We ran MACE-MPA-0 (machine-learned potential) on the Co-Ni-Cu compound CoNi3Cu3 in I4mm and found that its Hill shear modulus is 71.62 GPa, its Young's modulus (Voigt–Reuss–Hill average) is 188.2 GPa, its elastic modulus C11 is 296.8 GPa, its elastic modulus C12 is 70.63 GPa, its elastic modulus C13 is 138.1 GPa and its elastic modulus C33 is 230.7 GPa.

When the Ba-Sr-Hg-Sn compound BaSrHgSn in F-43m is calculated with PET-OMAD-S (machine-learned potential), the Hill shear modulus is 19.53 GPa, the Young's modulus (Voigt–Reuss–Hill average) is 48.10 GPa, the elastic modulus C11 is 54.69 GPa, the elastic modulus C12 is 17.47 GPa, the elastic modulus C44 is 20.16 GPa and the Hill-averaged Poisson ratio is 0.232.

We ran SevenNet-l3i5 (machine-learned potential) on the Sc-Ag-Al-Sn compound ScAgAlSn in Pmmm and found that its Hill shear modulus is 27.12 GPa, its Young's modulus (Voigt–Reuss–Hill average) is 72.82 GPa, its Hill-averaged Poisson ratio is 0.343, its aggregate compressional wave velocity VP is 4.271 km s⁻¹, its aggregate shear-wave velocity VS is 2.090 km s⁻¹ and its Debye temperature from elastic wave velocities is 257.7 K.

We ran PET-OMAD-S+D3(BJ) (machine-learned potential) on ordered AlSe0.5S0.5 in P21/m (at the lattice parameters of Ga2SeS) and found that its Hill shear modulus is 20.25 GPa, its Young's modulus (Voigt–Reuss–Hill average) is 52.83 GPa and its Hill-averaged Poisson ratio is 0.304.

We ran PET-OMat-S (machine-learned potential) on LiScNbCoCu2Al3 in Pm and found that its Hill shear modulus is 42.36 GPa, its Young's modulus (Voigt–Reuss–Hill average) is 111.4 GPa, its Hill-averaged Poisson ratio is 0.315, its aggregate compressional wave velocity VP is 5.621 km s⁻¹, its aggregate shear-wave velocity VS is 2.922 km s⁻¹ and its Debye temperature from elastic wave velocities is 392.0 K.

We ran GGA-PBEsol on Rb2SnH5F in I4mm and found that its Hill shear modulus is 6.98 GPa, its Young's modulus (Voigt–Reuss–Hill average) is 18.18 GPa, its elastic modulus C11 is 27.26 GPa, its elastic modulus C12 is 10.95 GPa and its elastic modulus C13 is 9.98 GPa.

When the silver gold cadmium oxide AgAuCdO2 in C2/c is calculated with SevenNet-0 (machine-learned potential), the Hill shear modulus is 9.64 GPa, the Young's modulus (Voigt–Reuss–Hill average) is 26.34 GPa, the Hill-averaged Poisson ratio is 0.366, the aggregate compressional wave velocity VP is 2.391 km s⁻¹, the aggregate shear-wave velocity VS is 1.099 km s⁻¹ and the Debye temperature from elastic wave velocities is 138.9 K.

We ran PET-OMAD-S (machine-learned potential) on the Ba-Al compound Ba4Al in I4/m and found that its Hill shear modulus is 7.20 GPa, its Young's modulus (Voigt–Reuss–Hill average) is 17.30 GPa, its elastic modulus C11 is 14.26 GPa, its elastic modulus C12 is 6.29 GPa, its elastic modulus C13 is 5.27 GPa and its elastic modulus C33 is 27.18 GPa.

We ran MACE-MPA-0 (machine-learned potential) on Co5Ge2Si3 in P2/m and found that its Hill shear modulus is 41.80 GPa, its Young's modulus (Voigt–Reuss–Hill average) is 117.3 GPa, its Hill-averaged Poisson ratio is 0.403, its aggregate compressional wave velocity VP is 5.727 km s⁻¹, its aggregate shear-wave velocity VS is 2.308 km s⁻¹ and its Debye temperature from elastic wave velocities is 348.9 K.

When the niobium palladium platinum silicide Nb4Pd3PtSi8 in I-42m is calculated with PET-OMat-S (machine-learned potential), the Hill shear modulus is 66.47 GPa, the Young's modulus (Voigt–Reuss–Hill average) is 174.7 GPa, the elastic modulus C11 is 335.0 GPa, the elastic modulus C12 is 77.46 GPa, the elastic modulus C13 is 98.41 GPa and the elastic modulus C33 is 212.8 GPa.

We ran PET-OMat-S (machine-learned potential) on the niobium antimonide Nb5Sb in Cmmm and found that its Hill shear modulus is 52.04 GPa, its Young's modulus (Voigt–Reuss–Hill average) is 141.1 GPa, its Hill-averaged Poisson ratio is 0.356, its aggregate compressional wave velocity VP is 5.183 km s⁻¹, its aggregate shear-wave velocity VS is 2.452 km s⁻¹ and its Debye temperature from elastic wave velocities is 309.2 K.

We ran PET-OMAD-S (machine-learned potential) on LaNa3S3 in R-3 and found that its Hill shear modulus is 15.77 GPa, its Young's modulus (Voigt–Reuss–Hill average) is 41.15 GPa, its elastic modulus C11 is 61.32 GPa, its elastic modulus C12 is 28.40 GPa, its elastic modulus C13 is 25.86 GPa and its elastic modulus C33 is 40.77 GPa.

We ran PET-OMAD-S (machine-learned potential) on the V-Rh compound VRh8 in I4/mmm and found that its Hill shear modulus is 165.4 GPa, its Young's modulus (Voigt–Reuss–Hill average) is 412.8 GPa, its elastic modulus C11 is 511.7 GPa, its elastic modulus C12 is 112.3 GPa, its elastic modulus C13 is 193.9 GPa and its elastic modulus C33 is 431.0 GPa.

We ran PET-OMAD-S (machine-learned potential) on ordered LiTaSe1.5S0.5 in P3m1 and found that its Hill shear modulus is 47.12 GPa, its Young's modulus (Voigt–Reuss–Hill average) is 116.5 GPa, its elastic modulus C11 is 164.0 GPa, its elastic modulus C12 is 55.22 GPa, its elastic modulus C13 is 35.30 GPa and its elastic modulus C33 is 105.0 GPa.

We ran HSE06 hybrid DFT on the Nb-Au-Al compound Nb2AuAl3 in R-3m and found that its Hill shear modulus is 115.8 GPa, its Young's modulus (Voigt–Reuss–Hill average) is 282.3 GPa, its elastic modulus C11 is 308.0 GPa, its elastic modulus C12 is 79.77 GPa, its elastic modulus C13 is 93.87 GPa and its elastic modulus C33 is 361.5 GPa.

We ran PET-OMat-S (machine-learned potential) on the Pt-Cu compound PtCu8 in I4/mmm and found that its Hill shear modulus is 51.36 GPa, its Young's modulus (Voigt–Reuss–Hill average) is 138.6 GPa, its elastic modulus C11 is 245.4 GPa, its elastic modulus C12 is 83.78 GPa, its elastic modulus C13 is 131.5 GPa and its elastic modulus C33 is 190.3 GPa.

When the Co-Mo compound CoMo11 in Immm is calculated with MACE-MPA-0 (machine-learned potential), the Hill shear modulus is 97.42 GPa, the Young's modulus (Voigt–Reuss–Hill average) is 261.9 GPa, the Hill-averaged Poisson ratio is 0.344, the aggregate compressional wave velocity VP is 6.386 km s⁻¹, the aggregate shear-wave velocity VS is 3.114 km s⁻¹ and the Debye temperature from elastic wave velocities is 419.1 K.

When InPd4BiSb2 in Cm (Cm order) is calculated with PET-OMat-S (machine-learned potential), the Hill shear modulus is 22.59 GPa, the Young's modulus (Voigt–Reuss–Hill average) is 62.64 GPa, the maximum zone-centre vibrational frequency of the computational cell is 190.7 cm^-1, the energy per atom referenced to the Imm2 atomic arrangement is -6.858 meV/atom, the Hill-averaged Poisson ratio is 0.387 and the aggregate compressional wave velocity VP is 3.568 km s⁻¹.

When Cd3S2Te in P63mc is calculated with GGA-PBEsol, the Hill shear modulus is 14.31 GPa, the Young's modulus (Voigt–Reuss–Hill average) is 39.32 GPa, the elastic modulus C11 is 71.86 GPa, the elastic modulus C12 is 44.52 GPa, the elastic modulus C13 is 38.05 GPa and the elastic modulus C33 is 83.95 GPa.

We ran MACE-MPA-0 (machine-learned potential) on the hafnium ruthenium palladium phosphide Hf2RuPdP2 in Ama2 and found that its Hill shear modulus is 26.31 GPa, its Young's modulus (Voigt–Reuss–Hill average) is 74.68 GPa, its maximum zone-centre vibrational frequency of the computational cell is 273.6 cm^-1, its energy per atom referenced to the I-42d atomic arrangement is 3.002 meV/atom, its Hill-averaged Poisson ratio is 0.419 and its aggregate compressional wave velocity VP is 4.396 km s⁻¹.

When YBr3 in R-3 is calculated with MACE-MPA-0+D3(BJ) (machine-learned potential), the Hill shear modulus is 6.39 GPa, the Young's modulus (Voigt–Reuss–Hill average) is 16.21 GPa, the elastic modulus C11 is 23.20 GPa, the elastic modulus C12 is 9.49 GPa, the elastic modulus C13 is 4.52 GPa and the elastic modulus C33 is 22.10 GPa.

We ran MACE-MPA-0 (machine-learned potential) on the yttrium cobalt osmium germanide YCoOsGe2 in I-4m2 and found that its Hill shear modulus is 58.44 GPa, its Young's modulus (Voigt–Reuss–Hill average) is 152.4 GPa, its elastic modulus C11 is 194.9 GPa, its elastic modulus C12 is 79.09 GPa, its elastic modulus C13 is 105.5 GPa and its elastic modulus C33 is 197.9 GPa.

We ran PET-MAD-S 1.6 (machine-learned potential) on the vanadium tungsten boride VWB4 in Pmmm and found that its Hill shear modulus is 175.4 GPa, its Young's modulus (Voigt–Reuss–Hill average) is 427.3 GPa, its Hill-averaged Poisson ratio is 0.218, its aggregate compressional wave velocity VP is 7.208 km s⁻¹, its aggregate shear-wave velocity VS is 4.329 km s⁻¹ and its Debye temperature from elastic wave velocities is 706.4 K.

When In2AlP2As in P3m1 is calculated with GFN1-xTB (tight binding), the Hill shear modulus is 22.38 GPa, the Young's modulus (Voigt–Reuss–Hill average) is 59.97 GPa, the elastic modulus C11 is 96.72 GPa, the elastic modulus C12 is 47.64 GPa, the elastic modulus C13 is 41.92 GPa and the elastic modulus C33 is 105.1 GPa.

When Mn3Co in P63/mmc (at 2 GPa) is calculated with SevenNet-l3i5 (machine-learned potential), the Hill shear modulus is 102.4 GPa, the Young's modulus (Voigt–Reuss–Hill average) is 280.0 GPa, the elastic modulus C11 is 521.0 GPa, the elastic modulus C12 is 319.6 GPa, the elastic modulus C13 is 244.0 GPa and the elastic modulus C33 is 526.0 GPa.

When the Ti-Ta-Co-Ag compound TiTaCo4Ag2 in P-4m2 is calculated with MACE-MPA-0 (machine-learned potential), the Hill shear modulus is 54.38 GPa, the Young's modulus (Voigt–Reuss–Hill average) is 147.6 GPa, the elastic modulus C11 is 211.5 GPa, the elastic modulus C12 is 185.3 GPa, the elastic modulus C13 is 130.0 GPa and the elastic modulus C33 is 241.7 GPa.

We ran PET-OMAD-S (machine-learned potential) on the cesium yttrium bismuth sulfide Cs2YBiS4 in P2/m and found that its Hill shear modulus is 24.33 GPa, its Young's modulus (Voigt–Reuss–Hill average) is 61.03 GPa, its Hill-averaged Poisson ratio is 0.254, its aggregate compressional wave velocity VP is 3.842 km s⁻¹, its aggregate shear-wave velocity VS is 2.206 km s⁻¹ and its Debye temperature from elastic wave velocities is 238.2 K.

When Ba3GeO in Pm-3m is calculated with r2SCAN meta-GGA, the Hill shear modulus is 27.72 GPa, the Young's modulus (Voigt–Reuss–Hill average) is 68.17 GPa, the elastic modulus C11 is 82.81 GPa, the elastic modulus C12 is 21.64 GPa, the elastic modulus C44 is 25.96 GPa and the Hill-averaged Poisson ratio is 0.230.

We ran SevenNet-0 (machine-learned potential) on the barium copper hydride Ba2CuH6 in I4/mmm and found that its Hill shear modulus is 15.13 GPa, its Young's modulus (Voigt–Reuss–Hill average) is 40.36 GPa, its elastic modulus C11 is 53.23 GPa, its elastic modulus C12 is 33.75 GPa, its elastic modulus C13 is 32.43 GPa and its elastic modulus C33 is 61.18 GPa.

We ran GGA-PBEsol on the yttrium oxide Y3O2 in R-3m and found that its Hill shear modulus is 52.33 GPa, its Young's modulus (Voigt–Reuss–Hill average) is 134.2 GPa, its elastic modulus C11 is 189.6 GPa, its elastic modulus C12 is 60.21 GPa, its elastic modulus C13 is 64.22 GPa and its elastic modulus C33 is 169.7 GPa.

We ran HSE06 hybrid DFT on Cd2CoC10N4O8H14Cl4 in P-1 and found that its Hill shear modulus is 7.61 GPa, its Young's modulus (Voigt–Reuss–Hill average) is 19.86 GPa, its maximum spin magnetic moment on a single atom is 2.715 μ_B, its Hill-averaged Poisson ratio is 0.306, its aggregate compressional wave velocity VP is 3.489 km s⁻¹ and its aggregate shear-wave velocity VS is 1.846 km s⁻¹.

When ζ-V4C3 is calculated with MACE-MPA-0 (machine-learned potential), the Hill shear modulus is 135.5 GPa, the Young's modulus (Voigt–Reuss–Hill average) is 353.4 GPa, the elastic modulus C11 is 495.2 GPa, the elastic modulus C12 is 171.5 GPa, the elastic modulus C13 is 218.9 GPa and the elastic modulus C33 is 508.4 GPa.